Calculated properties

* clean Si(001)-(2×1) with a single subsurface C dopant atom just under the site, reaction Si2H6(g) → Si2H5* + H* (dissociative adsorption) at the two atoms of one dimer (bare Si and bare Si), lateral cell area of 2.36 nm²: transition-state theory on rev-vdW-DF2//r²SCAN+rVV10 (remark: r2SCAN+rVV10 missed its lab check on barriers) log10 of the rate in s⁻¹ per unoccupied site for gas-phase reactant at 1 Torr crossing the barrier at 400 °C 3.4, log10 of the rate in s⁻¹ per unoccupied site for gas-phase reactant at 1 Torr crossing the barrier at 600 °C 3.0, log10 of the rate in s⁻¹ per unoccupied site for gas-phase reactant at 1 Torr crossing the barrier at 800 °C 2.8, log10 of the rate in s⁻¹ per unoccupied site for gas-phase reactant at 1 Torr crossing the barrier at 1000 °C 2.7, log10[k(400 °C)/s⁻¹], starting from the adsorbed state 9.7, log10[k(600 °C)/s⁻¹], starting from the adsorbed state 10.2
* amorphous Si3N4 with surface concentrations [F] = 4.3 nm⁻² and [NH] = 4.3 nm⁻², etch step (*N)SiF3 + H2O(g) → *NH + SiF3(OH)(g) (H2O breaking the last Si-N back bond; once the site has reacted with 2 HF), initial d(Si-F) = 1.57, 1.57, 1.58 Å and d(Si-N) = 1.68 Å at the reacting Si, 1.68 Å bond broken, cell area 1.16 nm²: transition-state theory on r²SCAN+rVV10 (remark: this method missed its lab check on barriers; a higher saddle may lie on the way; its edge-sharing tetrahedra may be unusually reactive; one patch of a glass that a learned potential made; one site of one small amorphous model; the reference surface relaxed to a lower form; the surface is metastable, as it has a lower form) log10 of the forward rate per vacant site (s⁻¹) from the gas at a reactant partial pressure of 1 Torr and 250 °C -4.1, log10 of the forward rate per vacant site (s⁻¹) from the gas at a reactant partial pressure of 1 Torr and 600 °C -1.7, log base 10 of the per-second reaction rate constant of the adsorbed species at 25 °C -8.7, log base 10 of the per-second reaction rate constant of the adsorbed species at 250 °C 0.2, log base 10 of the per-second reaction rate constant of the adsorbed species at 600 °C 4.9
* SiO2(101) surface (α-cristobalite) bearing 4.9 OH/nm² as single silanols, reaction O-Hf(C5H5)(NMe2)2* + O3 → O-Hf(NMe2)2(C5H5O3)* (oxidant's insertion; following O-H* + HfCp(NMe2)3 → O-Hf(C5H5)(NMe2)2* + HNMe2; the grafted Hf is bonded to one O of the surface), lateral cell area of 1.63 nm²: transition-state theory on HSE06-D3(BJ)//r²SCAN+rVV10 (remark: not checked against measurements; a lower path may exist; a spin crossing wasn't calculated; one determinant describes ozone poorly) log10 of the rate in s⁻¹ per unoccupied site for gas-phase reactant at 1 Torr crossing the barrier at 100 °C -2.6, log10 of the rate in s⁻¹ per unoccupied site for gas-phase reactant at 1 Torr crossing the barrier at 200 °C -1.9, log10 of the rate in s⁻¹ per unoccupied site for gas-phase reactant at 1 Torr crossing the barrier at 300 °C -1.3, log10 of the rate in s⁻¹ per unoccupied site for gas-phase reactant at 1 Torr crossing the barrier at 400 °C -1.0
* clean Si(001)-2×1, reaction SiH4(g) → SiH3* + H* (dissociative adsorption; SiH3 goes to the Ge atom and H to the Si atom) at the two atoms of one dimer (bare Si and bare Ge), 2.36 nm² cell: transition-state theory on HSE06-D3(BJ)//r²SCAN+rVV10 (remark: r2SCAN+rVV10 missed its lab check on barriers) log10 of the rate in s⁻¹ per unoccupied site for gas-phase reactant at 1 Torr crossing the barrier at 400 °C 3.6, log10 of the rate in s⁻¹ per unoccupied site for gas-phase reactant at 1 Torr crossing the barrier at 600 °C 3.5, log10 of the rate in s⁻¹ per unoccupied site for gas-phase reactant at 1 Torr crossing the barrier at 800 °C 3.5, log10 of the rate in s⁻¹ per unoccupied site for gas-phase reactant at 1 Torr crossing the barrier at 1000 °C 3.5, log10[k(400 °C)/s⁻¹], starting from the adsorbed state 9.1, log10[k(600 °C)/s⁻¹], starting from the adsorbed state 9.9
* clean InN(0001)-2×2 with In adatoms, reaction H2(g) → H* + H* (dissociative adsorption; H goes to the In adatom and H to the In rest atom) at an adatom and the nearest rest atom (bare In and bare In), 1.30 nm² cell: transition-state theory on HSE06-D3(BJ)//r²SCAN+rVV10 (remark: r2SCAN+rVV10 missed its lab check on barriers; the path was followed in a higher electronic state) log10 of the rate in s⁻¹ per unoccupied site for gas-phase reactant at 1 Torr crossing the barrier at 400 °C 0.4, log10 of the rate in s⁻¹ per unoccupied site for gas-phase reactant at 1 Torr crossing the barrier at 550 °C 1.0, log10 of the rate in s⁻¹ per unoccupied site for gas-phase reactant at 1 Torr crossing the barrier at 700 °C 1.5
* Ge(111) with a single hydrogen atom chemisorbed on each first-layer germanium atom, etch step (*Ge)SiHF2 + HF(g) → *GeH + SiHF3(g) (HF breaking the last Si-Ge back bond), 1.25 nm² slab model: transition-state theory on HSE06-D3(BJ)//r²SCAN+rVV10 with a CCSD(T) cluster correction (remark: r2SCAN+rVV10 missed its lab check on barriers) log10 of the forward rate per vacant site (s⁻¹) from the gas at a reactant partial pressure of 1 Torr and 25 °C -20.9, log10 of the forward rate per vacant site (s⁻¹) from the gas at a reactant partial pressure of 1 Torr and 250 °C -10.8, log10 of the forward rate per vacant site (s⁻¹) from the gas at a reactant partial pressure of 1 Torr and 600 °C -5.4, log base 10 of the per-second reaction rate constant of the adsorbed species at 25 °C -14.3, log base 10 of the per-second reaction rate constant of the adsorbed species at 250 °C -3.1
* clean InAs(001)(2×4)-β2, reaction AsH3(g) → AsH2* + H* (dissociative adsorption) at the two atoms of one dimer (bare As and bare As), dimer of the uppermost layer, lateral cell area of 2.96 nm²: transition-state theory on r²SCAN+rVV10 (remark: this method missed its lab check on barriers; the saddle may be that of another motion) log10 of the rate in s⁻¹ per unoccupied site for gas-phase reactant at 1 Torr crossing the barrier at 400 °C -1.6, log10 of the rate in s⁻¹ per unoccupied site for gas-phase reactant at 1 Torr crossing the barrier at 550 °C -0.7, log10 of the rate in s⁻¹ per unoccupied site for gas-phase reactant at 1 Torr crossing the barrier at 700 °C 0.0, log k (base 10, s⁻¹) relative to an intermediate as the starting state, T = 400 °C 2.0, log k (base 10, s⁻¹) relative to an intermediate as the starting state, T = 550 °C 3.9, log k (base 10, s⁻¹) relative to an intermediate as the starting state, T = 700 °C 5.3
* (2×1) Si(100) with F on every dimer atom, one each, etch step F2(g) → F (on a further Si) + F (on the site's own Si and its neighbour Si), with the surface's Si-Si parted (the first reaction of F2 near the Si-O back bond of (*O)(*Si)(*SiF)SiF; O inserted in one of its back bonds), A = 1.18 nm² per surface cell: transition-state theory on r²SCAN+rVV10 (remark: this method missed its lab check on barriers; another bond may react more easily) base-10 logarithm of the forward rate per unoccupied site in s⁻¹, from the gas at 1 Torr, 600 °C 4.7
* β-phase Ga2O3(010) surface after hydroxylation, with areal densities of 5.8 nm⁻² for terminal OH and 5.8 nm⁻² for bridging OH, reaction O-GaMe2* + O → O-GaMe(CH2)* + OH (hydrogen abstraction by a radical; following O-H* + GaMe3 → O-GaMe2* + CH4; the grafted Ga is bonded to one O and one OH of the surface), lateral cell area of 1.37 nm²: transition-state theory on ωB97M-V//r²SCAN+rVV10 (remark: not checked against measurements; a spin crossing wasn't calculated) log10 of the rate in s⁻¹ per unoccupied site for gas-phase reactant at 1 Torr crossing the barrier at 100 °C 3.1, log10 of the rate in s⁻¹ per unoccupied site for gas-phase reactant at 1 Torr crossing the barrier at 200 °C 3.2, log10 of the rate in s⁻¹ per unoccupied site for gas-phase reactant at 1 Torr crossing the barrier at 300 °C 3.3, log10 of the rate in s⁻¹ per unoccupied site for gas-phase reactant at 1 Torr crossing the barrier at 400 °C 3.4, log10[k(100 °C)/s⁻¹], starting from the adsorbed state 8.5, log10[k(200 °C)/s⁻¹], starting from the adsorbed state 9.3
* YF3(010), ligand transfer F* + SiCl2(CH3)2 → Cl* + SiFCl(CH3)2, which hands Cl to a top Y atom (originally bonded to 8 F), A = 1.66 nm² per surface cell: transition-state theory on ωB97M-V//r²SCAN+rVV10 (remark: r2SCAN+rVV10 missed its lab check on barriers; a higher saddle may lie on the way; the saddle covers only a later part of the step) base-10 logarithm of the forward rate per unoccupied site in s⁻¹, from the gas at 1 Torr, 150 °C 0.2, base-10 logarithm of the forward rate per unoccupied site in s⁻¹, from the gas at 1 Torr, 250 °C 0.3, base-10 logarithm of the forward rate per unoccupied site in s⁻¹, from the gas at 1 Torr, 350 °C 0.4, log10 of the kinetic constant in s⁻¹ for the adsorbed molecule passing over the barrier at 150 °C 5.3, log10 of the kinetic constant in s⁻¹ for the adsorbed molecule passing over the barrier at 250 °C 6.6, log10 of the kinetic constant in s⁻¹ for the adsorbed molecule passing over the barrier at 350 °C 7.5
* otherwise H-covered diamond(001)-2×1, reaction H(g) + CH3* → CH2* + H2(g) (abstraction by a radical) at a surface C atom, H adsorbed on a neighbouring C atom, 1.01 nm² slab cell: transition-state theory on RPBE//r²SCAN+rVV10 (remark: r2SCAN+rVV10 missed its lab check on barriers) log10 of the rate in s⁻¹ per unoccupied site for gas-phase reactant at 1 Torr crossing the barrier at 700 °C 4.1, log10 of the rate in s⁻¹ per unoccupied site for gas-phase reactant at 1 Torr crossing the barrier at 900 °C 4.3, log10 of the rate in s⁻¹ per unoccupied site for gas-phase reactant at 1 Torr crossing the barrier at 1100 °C 4.5
* bare (001) surface of monoclinic HfO2, etch step CCl4(g) → CCl3 (near the surface, with no covalent bond to it) + Cl (on 2 Hf), where the CCl3 is held as a cation (CCl4 breaking its C-Cl bond), A = 1.06 nm² per surface cell: transition-state theory on rev-vdW-DF2//r²SCAN+rVV10 (remark: not checked against measurements; the surface is metastable, as it has a lower form) base-10 logarithm of the forward rate per unoccupied site in s⁻¹, from the gas at 1 Torr, 25 °C 0.4, base-10 logarithm of the forward rate per unoccupied site in s⁻¹, from the gas at 1 Torr, 250 °C 1.0, base-10 logarithm of the forward rate per unoccupied site in s⁻¹, from the gas at 1 Torr, 600 °C 1.6, log10 of the kinetic constant in s⁻¹ for the adsorbed molecule passing over the barrier at 25 °C 3.9, log10 of the kinetic constant in s⁻¹ for the adsorbed molecule passing over the barrier at 250 °C 7.7, log10 of the kinetic constant in s⁻¹ for the adsorbed molecule passing over the barrier at 600 °C 9.7